{"formula": "tetragonal Pt₃U", "sg": "I4/mmm", "xc": "r²SCAN", "ρ_calc [g/cm^3]": 19.08, "energy above the convex hull of competing phases [meV per atom]": 78, "cohesive energy per atom [eV per atom]": 6.43, "DOS(E_F) [per eV per atom]": 0.69, "experimental value": "Pt3U (hexagonal, P63/mmc): density 19.4 g/cm³ (from lattice parameters)"}
{"formula": "cubic Ir₂P", "sg": "Fm-3m", "xc": "r²SCAN", "ρ_calc [g/cm^3]": 16.16, "cohesive energy per atom [eV per atom]": 6.35, "DOS(E_F) [per eV per atom]": 0.254, "experimental value": "density 16.163 g/cm³ (x-ray)"}
{"formula": "LuY2Pt", "sg": "Pnma", "xc": "r²SCAN", "ρ_calc [g/cm^3]": 8.37, "energy above the convex hull of competing phases [meV per atom]": 30, "cohesive energy per atom [eV per atom]": 5.32, "DOS(E_F) [per eV per atom]": 0.97}
{"formula": "tetragonal RhCaGe", "sg": "P4/nmm", "xc": "GGA-PBEsol", "ρ_calc [g/cm^3]": 6.04, "DOS(E_F) [per eV per atom]": 0.51}
{"formula": "CaCu5-type Cu₅Sr", "sg": "P6/mmm", "xc": "r²SCAN", "ρ_calc [g/cm^3]": 7.17, "energy above the convex hull of competing phases [meV per atom]": 0, "cohesive energy per atom [eV per atom]": 3.59, "DOS(E_F) [per eV per atom]": 0.48}
{"formula": "Au3P2", "sg": "R-3m", "xc": "r²SCAN", "ρ_calc [g/cm^3]": 11.08, "energy above the convex hull of competing phases [meV per atom]": -2, "cohesive energy per atom [eV per atom]": 3.54, "DOS(E_F) [per eV per atom]": 0.37}
{"formula": "tetragonal NiScY", "sg": "P4/mbm", "xc": "r²SCAN", "ρ_calc [g/cm^3]": 4.96, "energy above the convex hull of competing phases [meV per atom]": 116, "cohesive energy per atom [eV per atom]": 4.46, "DOS(E_F) [per eV per atom]": 1.13}
{"formula": "orthorhombic AlZn₂CsS₄", "sg": "Ima2", "case": "spin polarization neglected", "xc": "r²SCAN+rVV10", "ρ_calc [g/cm^3]": 3.13, "cohesive energy per atom [eV per atom]": 3.71}